Calculated properties

Task: estimate the rev-vdW-DF2 result for ZrCp(NMe2)3 adsorbed on bare θ-TaN(0001), ending in Ta (molecularly adsorbed at 1.12 per nm²) (remark: partly dissociated, with a bond stretched by over 18%; the surface is metastable, as it has a lower form; at best metastable, as a reacted form is lower in r2SCAN+rVV10).
Answer: shortest C_ads–Ta_surf bond distance 2.10 Å